* a-InGaZnO4 model prepared by cooling at 270 K/ps, O atom (bonded to 1 Ga and 2 Zn; 3.42 Å from the defect) at an O vacancy holding two H (charge +2; as one H on metal and a hydroxyl; the missing O was bonded to 2 In and 2 Ga; nearest metals Ga at 1.8 Å, In at 2.0 Å, Ga at 2.4 Å, In at 2.6 Å and In at 3.7 Å): r²SCAN (remark: not checked against measurements; a learned potential made the glass; without the cell's charged background, about 0.2 eV higher per unit of positive charge; with the core hole its sign may differ) initial-state O 1s core-level shift (CLS) from the mean O binding energy in the defect-free film -0.23 eV, ΔE_B(O 1s, initial state) with respect to the same site in the defect-free cell 0.27 eV